Relaxed structures from a DFT study of these cases:
- the reaction Zn* + F* + Hdmae(g) → Zn(dmae)* + HF(g) (dmae = 2-dimethylaminoethoxide) at a top Zn atom (originally bonded to 5 F) on ZnF2(110)
- the reaction Zn(dmae)* + F* → Zn vacancy + ZnF(dmae)(g) (dmae = 2-dimethylaminoethoxide) at a top Zn atom (originally bonded to 5 F) on ZnF2(110)
- the reaction Zn* + 2 F* → Zn vacancy + ZnF2(g) at a top Zn atom (originally bonded to 5 F) on ZnF2(110)
- the reaction Zn* + 2 F* + Hdmae(g) → Zn vacancy + ZnF(dmae)(g) + HF(g) (dmae = 2-dimethylaminoethoxide) at a top Zn atom (originally bonded to 5 F) on ZnF2(110)
- the vacancy left by removing a top Zn atom (originally bonded to 5 F) and 2 F on ZnF2(110)
- the etch reaction ZnF2(s) + Hdmae(g) → ZnF(dmae)(g) + HF(g) (dmae = 2-dimethylaminoethoxide) of bulk ZnF2 (P42/mnm)
- a top Zn atom (originally bonded to 5 F) carrying 1 dmae (the surface has 1 F fewer; dmae = 2-dimethylaminoethoxide) on ZnF2(110)

They can include metastable forms and reference structures, such as a clean host or a free molecule. Learned potentials proposed many of the starting structures, and made any amorphous part.

A slab (C4F95H10NOZn48), relaxed in r2SCAN+rVV10 with the first 40 atoms held:
159
Lattice="13.2354 0 0 6.6177 12.4841 0 0 0 30" pbc="T T F"
F 0.038 0 6
F 6.654 0 6
F 6.655 3.121 6
F 13.273 3.121 6
F 6.655 6.242 6
F 13.272 6.242 6
F 6.656 9.364 6
F 13.272 9.363 6
F 4.474 1.561 6.997
F 11.092 1.561 6.997
F 4.474 4.682 6.997
F 11.091 4.682 6.997
F 4.474 7.803 6.997
F 11.091 7.803 6.997
F 11.091 10.924 6.997
F 17.709 10.924 6.997
Zn 6.56 1.561 7.133
Zn 13.178 1.561 7.133
Zn 6.56 4.682 7.133
Zn 13.178 4.682 7.133
Zn 6.56 7.803 7.133
Zn 13.178 7.803 7.133
Zn 6.56 10.924 7.133
Zn 13.178 10.924 7.133
F 2.024 1.561 7.246
F 8.642 1.561 7.245
F 8.642 4.682 7.246
F 15.259 4.682 7.246
F 8.642 7.803 7.246
F 15.259 7.803 7.245
F 8.642 10.924 7.246
F 15.259 10.924 7.246
Zn 3.267 0 7.312
Zn 9.885 0 7.311
Zn 3.267 3.121 7.311
Zn 9.884 3.121 7.311
Zn 9.884 6.242 7.312
Zn 16.502 6.242 7.311
Zn 9.884 9.363 7.312
Zn 16.502 9.363 7.311
F 13.069 0.003 8.56
F 6.464 3.124 8.56
F 13.079 3.12 8.557
F 6.457 6.243 8.56
F 13.076 6.242 8.556
F 6.464 9.361 8.56
F 13.08 9.366 8.556
F 13.069 12.483 8.56
F 3.419 0.006 9.259
F 3.412 3.115 9.263
F 10.024 3.16 9.267
F 3.416 6.242 9.262
F 10.017 6.243 9.294
F 10.024 9.323 9.268
F 16.648 9.37 9.263
F 16.654 12.48 9.259
F 7.933 1.548 10.42
F 1.323 1.556 10.438
F 14.566 4.673 10.417
F 14.567 7.812 10.418
F 7.932 10.939 10.415
F 14.559 10.931 10.435
Zn 9.927 1.568 10.51
Zn 3.314 4.679 10.549
F 7.941 4.69 10.47
Zn 13.24 6.243 10.54
F 7.943 7.792 10.472
Zn 16.55 7.806 10.55
Zn 9.927 10.915 10.508
Zn 6.611 -0.001 10.564
Zn 13.229 0.002 10.563
Zn 3.31 1.559 10.558
Zn 6.631 3.119 10.557
Zn 13.24 3.12 10.551
Zn 9.932 4.721 10.643
Zn 6.615 6.242 10.552
Zn 6.633 9.366 10.553
Zn 13.242 9.366 10.552
Zn 16.546 10.925 10.557
F 5.296 1.562 10.689
F 11.917 1.566 10.686
F 5.297 4.672 10.678
F 11.927 4.675 10.697
F 5.298 7.813 10.678
Zn 9.934 7.762 10.651
F 11.928 7.812 10.694
F 11.917 10.918 10.687
F 18.532 10.924 10.688
F 9.829 0.008 11.841
F 9.786 3.081 11.817
F 16.453 6.242 11.846
F 9.771 9.405 11.816
F 9.831 12.475 11.839
F 3.205 3.122 11.853
F 16.441 9.364 11.851
F 9.889 6.236 11.99
F 13.476 6.241 12.513
F 0.149 0.002 12.574
F 6.766 -0.001 12.574
F 6.771 3.096 12.562
F 13.443 3.103 12.563
F 6.723 6.241 12.553
F 6.771 9.391 12.558
F 13.458 9.389 12.562
F 11.24 7.935 13.679
Zn 3.359 0.009 13.783
Zn 3.341 3.126 13.799
Zn 9.912 3.092 13.754
F 11.231 4.54 13.76
Zn 3.379 6.242 13.789
Zn 9.921 9.386 13.754
Zn 16.577 9.358 13.797
Zn 16.594 12.471 13.785
F 11.208 1.547 13.883
F 4.594 1.574 13.894
F 4.608 4.67 13.867
Zn 13.294 4.659 13.92
F 4.605 7.814 13.861
Zn 6.695 7.807 13.94
Zn 13.294 7.823 13.912
F 11.208 10.934 13.879
F 17.83 10.91 13.89
Zn 6.669 1.561 13.998
Zn 13.286 1.556 13.999
Zn 6.698 4.684 13.952
Zn 6.672 10.924 13.996
Zn 13.286 10.926 13.997
F 8.751 1.526 14.143
F 2.143 1.558 14.13
F 8.751 4.661 14.062
Zn 10.148 6.246 14.103
F 8.748 7.824 14.067
F 15.377 10.922 14.141
F 8.754 10.952 14.144
F 15.398 4.692 14.163
F 15.395 7.796 14.157
O 13.042 6.244 15.013
F 6.568 0 15.144
F 6.619 3.136 15.133
F 13.23 3.122 15.145
F 6.531 6.251 15.108
F 6.615 9.349 15.128
F 13.19 9.355 15.142
F 19.805 12.481 15.145
N 10.311 6.346 16.206
H 11.177 8.288 16.164
H 11.437 4.585 16.38
H 8.205 6.197 16.389
C 12.838 6.201 16.401
H 9.402 8.232 16.386
H 9.071 4.666 16.549
C 10.351 7.761 16.641
C 11.487 5.612 16.752
C 9.098 5.727 16.792
H 12.949 7.207 16.822
H 13.591 5.564 16.885
H 10.483 7.814 17.728
H 11.39 5.58 17.846
H 9.119 5.841 17.882

A slab (C4F95H10NOZn48), relaxed in r2SCAN+rVV10 with the first 40 atoms held:
159
Lattice="13.2354 0 0 6.6177 12.4841 0 0 0 30" pbc="T T F"
F 0.038 0 6
F 6.654 0 6
F 6.655 3.121 6
F 13.273 3.121 6
F 6.655 6.242 6
F 13.272 6.242 6
F 6.656 9.364 6
F 13.272 9.363 6
F 4.474 1.561 6.997
F 11.092 1.561 6.997
F 4.474 4.682 6.997
F 11.091 4.682 6.997
F 4.474 7.803 6.997
F 11.091 7.803 6.997
F 11.091 10.924 6.997
F 17.709 10.924 6.997
Zn 6.56 1.561 7.133
Zn 13.178 1.561 7.133
Zn 6.56 4.682 7.133
Zn 13.178 4.682 7.133
Zn 6.56 7.803 7.133
Zn 13.178 7.803 7.133
Zn 6.56 10.924 7.133
Zn 13.178 10.924 7.133
F 2.024 1.561 7.246
F 8.642 1.561 7.245
F 8.642 4.682 7.246
F 15.259 4.682 7.246
F 8.642 7.803 7.246
F 15.259 7.803 7.245
F 8.642 10.924 7.246
F 15.259 10.924 7.246
Zn 3.267 0 7.312
Zn 9.885 0 7.311
Zn 3.267 3.121 7.311
Zn 9.884 3.121 7.311
Zn 9.884 6.242 7.312
Zn 16.502 6.242 7.311
Zn 9.884 9.363 7.312
Zn 16.502 9.363 7.311
F 6.456 -0.001 8.558
F 13.074 -0.001 8.558
F 6.457 3.127 8.557
F 13.072 3.121 8.555
F 6.46 6.243 8.559
F 13.074 6.242 8.553
F 6.461 9.363 8.558
F 13.076 9.363 8.553
F 10.044 -0.001 9.256
F 3.422 3.115 9.26
F 10.021 3.173 9.269
F 3.422 6.242 9.26
F 10.017 6.241 9.298
F 10.026 9.325 9.276
F 16.657 9.371 9.261
F 10.033 12.473 9.26
F 1.326 1.56 10.424
F 7.936 1.559 10.415
F 14.563 4.669 10.41
F 7.951 7.799 10.445
F 14.567 7.808 10.411
F 7.945 10.931 10.42
F 14.564 10.931 10.417
Zn 3.311 1.547 10.548
Zn 9.929 1.582 10.504
Zn 6.619 3.118 10.547
Zn 13.232 3.121 10.548
Zn 3.314 4.676 10.547
F 7.94 4.684 10.47
Zn 13.243 6.24 10.538
Zn 16.555 7.807 10.55
Zn 6.638 9.365 10.549
Zn 13.246 9.366 10.543
Zn 9.934 10.9 10.537
Zn 0.005 0.002 10.557
Zn 6.626 6.247 10.551
Zn 9.939 7.76 10.647
Zn 16.553 10.931 10.556
Zn 13.24 12.482 10.562
F 5.297 1.551 10.675
F 11.919 1.56 10.672
F 5.302 4.686 10.689
Zn 9.924 4.737 10.664
F 11.917 4.687 10.704
F 5.307 7.813 10.686
F 11.929 7.805 10.695
F 11.92 10.918 10.684
F 18.543 10.922 10.696
F 9.811 0.024 11.825
F 3.215 3.109 11.838
F 9.832 3.095 11.828
F 16.436 6.239 11.831
F 16.44 9.37 11.838
F 9.836 12.468 11.841
F 9.804 9.371 11.864
F 9.822 6.265 12.019
F 6.743 3.084 12.548
F 13.463 6.23 12.517
F 13.443 9.392 12.543
F 0.177 0.016 12.562
F 13.417 3.104 12.551
F 6.805 6.27 12.55
F 6.851 9.377 12.553
F 13.403 12.477 12.571
Zn 9.946 0.005 13.771
Zn 3.367 3.109 13.785
Zn 9.992 3.113 13.763
F 4.611 4.673 13.823
Zn 3.37 6.247 13.777
F 4.636 7.789 13.782
F 11.287 7.784 13.769
Zn 9.974 9.322 13.802
Zn 16.655 9.368 13.784
F 17.841 10.964 13.784
Zn 9.967 12.467 13.789
F 4.599 1.541 13.887
F 11.221 1.549 13.878
F 11.254 4.63 13.856
Zn 6.676 4.675 13.913
Zn 13.318 4.677 13.921
Zn 6.753 7.831 13.941
Zn 13.331 7.823 13.896
F 11.207 10.895 13.879
Zn 6.679 1.56 13.996
Zn 13.302 1.568 13.996
F 8.723 4.607 13.996
Zn 6.679 10.949 13.969
Zn 13.302 10.918 13.994
F 2.15 1.56 14.121
F 8.763 1.562 14.136
F 15.412 4.671 14.108
F 15.428 7.831 14.115
F 15.4 10.909 14.142
Zn 9.984 6.238 14.176
F 8.747 10.951 14.156
O 8.783 7.947 14.569
F 13.375 6.262 15.048
F 13.198 0.01 15.139
F 6.584 3.142 15.119
F 13.223 3.145 15.125
F 6.503 6.244 15.08
F 13.184 9.342 15.115
F 6.388 9.392 15.089
F 13.209 12.479 15.135
C 8.723 8.127 16.014
H 8.687 9.193 16.248
N 10.047 6.064 16.303
H 7.968 5.601 16.391
H 7.793 7.689 16.374
H 10.848 7.987 16.397
H 11.443 4.497 16.545
H 9.056 4.227 16.579
H 12.135 6.116 16.624
C 9.917 7.486 16.686
C 8.908 5.277 16.826
C 11.279 5.513 16.905
H 9.809 7.581 17.775
H 8.868 5.376 17.917
H 11.173 5.493 17.996

A slab (C4F95H10NOZn48), relaxed in r2SCAN+rVV10 with the first 40 atoms held:
159
Lattice="13.2354 0 0 6.6177 12.4841 0 0 0 30" pbc="T T F"
F 0.038 0 6
F 6.654 0 6
F 6.655 3.121 6
F 13.273 3.121 6
F 6.655 6.242 6
F 13.272 6.242 6
F 6.656 9.364 6
F 13.272 9.363 6
F 4.474 1.561 6.997
F 11.092 1.561 6.997
F 4.474 4.682 6.997
F 11.091 4.682 6.997
F 4.474 7.803 6.997
F 11.091 7.803 6.997
F 11.091 10.924 6.997
F 17.709 10.924 6.997
Zn 6.56 1.561 7.133
Zn 13.178 1.561 7.133
Zn 6.56 4.682 7.133
Zn 13.178 4.682 7.133
Zn 6.56 7.803 7.133
Zn 13.178 7.803 7.133
Zn 6.56 10.924 7.133
Zn 13.178 10.924 7.133
F 2.024 1.561 7.246
F 8.642 1.561 7.245
F 8.642 4.682 7.246
F 15.259 4.682 7.246
F 8.642 7.803 7.246
F 15.259 7.803 7.245
F 8.642 10.924 7.246
F 15.259 10.924 7.246
Zn 3.267 0 7.312
Zn 9.885 0 7.311
Zn 3.267 3.121 7.311
Zn 9.884 3.121 7.311
Zn 9.884 6.242 7.312
Zn 16.502 6.242 7.311
Zn 9.884 9.363 7.312
Zn 16.502 9.363 7.311
F 6.475 0.001 8.561
F 13.093 0.001 8.561
F 6.47 3.122 8.559
F 13.086 3.123 8.56
F 6.472 6.244 8.56
F 13.087 6.243 8.561
F 6.469 9.363 8.558
F 13.084 9.362 8.559
F 3.39 0.006 9.259
F 3.382 3.115 9.265
F 10.002 3.16 9.267
F 3.38 6.243 9.264
F 9.984 6.245 9.296
F 9.999 9.322 9.268
F 16.618 9.369 9.264
F 16.623 12.48 9.259
F 1.319 1.565 10.468
F 7.932 1.564 10.462
Zn 9.926 1.567 10.512
F 7.925 4.68 10.506
F 14.549 4.679 10.467
Zn 6.595 6.242 10.549
F 7.923 7.807 10.515
F 14.548 7.809 10.468
F 7.932 10.921 10.463
Zn 9.926 10.917 10.51
F 14.553 10.92 10.469
Zn 0.002 0 10.568
Zn 6.619 0.002 10.568
Zn 3.305 1.561 10.561
Zn 6.606 3.119 10.56
Zn 13.219 3.121 10.557
Zn 3.296 4.679 10.552
F 5.277 4.668 10.633
Zn 9.914 4.72 10.643
Zn 13.219 6.243 10.557
F 5.277 7.815 10.635
Zn 16.531 7.806 10.553
Zn 6.602 9.368 10.555
Zn 13.215 9.365 10.556
F 11.916 10.937 10.649
Zn 16.539 10.925 10.559
F 5.289 1.552 10.66
F 11.915 1.551 10.653
F 11.909 4.685 10.677
Zn 9.911 7.763 10.652
F 11.907 7.799 10.679
F 18.523 10.937 10.654
F 9.846 0.006 11.845
F 9.882 3.08 11.821
F 9.899 9.407 11.823
F 9.843 12.478 11.843
F 3.241 3.123 11.86
F 16.475 6.243 11.853
F 16.478 9.365 11.859
F 9.855 6.235 11.992
F 6.606 6.235 12.532
F 0.138 -0.001 12.58
F 6.755 0.003 12.579
F 6.658 3.096 12.574
F 13.35 3.105 12.566
F 13.378 6.245 12.557
F 6.64 9.403 12.568
F 13.343 9.381 12.565
Zn 3.335 0.013 13.788
Zn 3.362 3.127 13.807
Zn 10.041 3.088 13.757
Zn 16.542 6.245 13.8
F 8.711 7.947 13.84
Zn 10.033 9.388 13.764
Zn 16.597 9.361 13.806
Zn 16.568 12.47 13.791
F 11.23 1.517 13.918
F 4.589 1.558 13.935
F 8.72 4.516 13.92
F 11.211 4.676 13.91
Zn 6.663 7.825 13.929
F 11.207 7.805 13.947
F 11.226 10.962 13.921
Zn 6.681 1.562 14.01
Zn 13.299 1.56 14.004
F 4.568 4.699 13.99
Zn 6.662 4.665 13.956
Zn 13.261 4.683 13.956
F 4.571 7.792 13.979
Zn 13.262 7.812 13.953
Zn 6.683 10.926 14.013
Zn 13.295 10.93 14.005
F 17.825 10.926 13.954
F 8.768 1.548 14.108
F 2.136 1.579 14.113
F 15.351 4.666 14.072
Zn 9.81 6.238 14.109
F 15.353 7.822 14.072
F 8.769 10.933 14.106
F 15.368 10.906 14.107
F 13.184 3.135 15.137
O 6.833 6.256 15.062
F 13.326 6.253 15.118
F 13.186 9.358 15.14
F 0.017 0.002 15.157
F 6.63 0.003 15.157
F 6.591 3.12 15.167
F 6.635 9.359 15.161
N 9.665 6.271 16.216
H 8.938 8.262 16.281
H 8.433 4.585 16.413
H 11.754 5.957 16.387
C 7.115 6.268 16.436
H 10.714 8.086 16.384
H 10.776 4.485 16.46
C 9.754 7.669 16.691
C 10.827 5.53 16.763
C 8.443 5.617 16.77
H 7.075 7.298 16.809
H 6.355 5.698 16.99
H 9.697 7.699 17.786
H 8.547 5.593 17.865
H 10.813 5.579 17.858

A slab (C4F95H10NOZn48), relaxed in r2SCAN+rVV10 with the first 40 atoms held:
159
Lattice="13.2354 0 0 6.6177 12.4841 0 0 0 30" pbc="T T F"
F 0.038 0 6
F 6.654 0 6
F 6.655 3.121 6
F 13.273 3.121 6
F 6.655 6.242 6
F 13.272 6.242 6
F 6.656 9.364 6
F 13.272 9.363 6
F 4.474 1.561 6.997
F 11.092 1.561 6.997
F 4.474 4.682 6.997
F 11.091 4.682 6.997
F 4.474 7.803 6.997
F 11.091 7.803 6.997
F 11.091 10.924 6.997
F 17.709 10.924 6.997
Zn 6.56 1.561 7.133
Zn 13.178 1.561 7.133
Zn 6.56 4.682 7.133
Zn 13.178 4.682 7.133
Zn 6.56 7.803 7.133
Zn 13.178 7.803 7.133
Zn 6.56 10.924 7.133
Zn 13.178 10.924 7.133
F 2.024 1.561 7.246
F 8.642 1.561 7.245
F 8.642 4.682 7.246
F 15.259 4.682 7.246
F 8.642 7.803 7.246
F 15.259 7.803 7.245
F 8.642 10.924 7.246
F 15.259 10.924 7.246
Zn 3.267 0 7.312
Zn 9.885 0 7.311
Zn 3.267 3.121 7.311
Zn 9.884 3.121 7.311
Zn 9.884 6.242 7.312
Zn 16.502 6.242 7.311
Zn 9.884 9.363 7.312
Zn 16.502 9.363 7.311
F 6.452 0.002 8.552
F 6.452 3.124 8.557
F 13.07 3.122 8.559
F 6.462 6.244 8.559
F 13.075 6.241 8.554
F 6.459 9.364 8.56
F 13.071 9.365 8.551
F 19.692 12.479 8.559
F 10.042 0.008 9.26
F 3.429 3.121 9.257
F 10.037 3.133 9.261
F 3.427 6.235 9.261
F 10.027 6.278 9.275
F 10.022 9.367 9.298
F 16.661 9.364 9.26
F 10.024 12.433 9.271
F 1.317 1.564 10.414
F 7.944 1.568 10.415
F 7.943 4.673 10.42
F 14.564 4.674 10.416
F 7.952 7.81 10.444
F 14.569 7.796 10.402
F 14.563 10.938 10.406
Zn 6.618 0.004 10.541
Zn 3.31 1.537 10.508
Zn 9.93 1.576 10.548
Zn 9.933 4.703 10.537
Zn 13.249 6.239 10.546
Zn 16.556 7.8 10.549
Zn 13.246 9.363 10.531
F 7.944 10.919 10.47
Zn 16.551 10.931 10.546
Zn 0.006 0.002 10.551
Zn 6.619 3.12 10.555
Zn 13.238 3.124 10.562
Zn 3.318 4.674 10.555
Zn 6.641 6.243 10.552
Zn 9.941 7.841 10.64
Zn 6.627 9.361 10.552
F 5.3 1.56 10.677
F 11.916 1.568 10.685
F 5.308 4.688 10.704
F 11.92 4.689 10.691
F 5.308 7.794 10.692
F 11.931 7.798 10.693
Zn 9.929 10.869 10.665
F 11.923 10.922 10.707
F 18.539 10.923 10.694
F 3.194 0.023 11.834
F 9.824 0.016 11.837
F 3.186 3.096 11.823
F 9.833 3.137 11.845
F 16.427 6.237 11.836
F 16.429 9.37 11.828
F 9.795 6.231 11.86
F 9.836 9.331 12.016
F 6.824 0.033 12.542
F 13.455 6.215 12.548
F 13.473 9.363 12.507
F 0.145 0.033 12.554
F 6.793 3.106 12.56
F 13.402 3.132 12.573
F 6.868 6.237 12.555
F 6.813 9.347 12.553
F 4.632 7.815 13.747
Zn 9.98 0.019 13.781
Zn 3.32 3.112 13.769
Zn 9.965 3.141 13.793
F 4.596 4.641 13.763
Zn 3.41 6.241 13.78
Zn 9.921 6.276 13.801
F 11.294 7.759 13.764
Zn 16.622 9.367 13.772
F 17.848 10.949 13.809
F 11.267 10.976 13.778
Zn 9.979 12.479 13.772
F 4.594 1.564 13.872
F 11.216 1.582 13.885
F 11.192 4.716 13.898
Zn 6.747 7.795 13.945
Zn 13.342 7.792 13.906
Zn 6.685 10.93 13.927
Zn 13.327 10.947 13.883
Zn 6.675 1.562 13.997
Zn 13.296 1.565 13.995
Zn 6.662 4.661 13.957
Zn 13.293 4.696 13.995
F 2.142 1.556 14.143
F 8.764 1.568 14.137
F 15.434 7.793 14.139
F 15.414 10.937 14.112
F 8.74 10.963 14.058
F 8.728 4.651 14.159
F 15.399 4.697 14.15
Zn 10.066 9.341 14.153
O 8.774 7.698 14.564
F 13.326 9.384 15.026
F 6.558 3.121 15.136
F 13.201 3.133 15.133
F 6.345 6.221 15.074
F 13.211 6.272 15.124
F 6.445 9.37 15.087
F 13.195 12.463 15.115
F 19.834 12.469 15.124
C 8.754 7.557 16.017
H 9.555 6.873 16.323
H 7.807 7.11 16.318
N 10.2 9.53 16.276
H 9.34 11.455 16.331
H 8.103 9.55 16.37
H 11.137 11.416 16.363
H 11.477 7.838 16.495
C 8.923 8.902 16.677
C 10.221 10.938 16.717
H 12.236 9.387 16.79
C 11.323 8.822 16.933
H 8.888 8.784 17.768
H 10.197 10.994 17.811
H 11.107 8.718 18.003
